We ran transition-state theory on HSE06-D3(BJ)//r2SCAN+rVV10 with a ωB97M-V cluster correction on the reaction OH* + AcOH → OAc* + H2O (surface group's replacement) on α-cristobalite SiO2(101) with 4.9 single silanols per nm² (1.63 nm² cell) (remark: not checked against measurements) and found that its log10(k_f/s⁻¹) at 300 °C starting from the adsorbed pre-reaction complex is 1.8 and its log10(k_f/s⁻¹) at 400 °C starting from the adsorbed pre-reaction complex is 3.4.